When LaThZn4 [Pmma] (2 + 2 superlattice) is calculated with DFT (r2SCAN), the mean distance from La to its 14 nearest neighbours is 3.276 Å.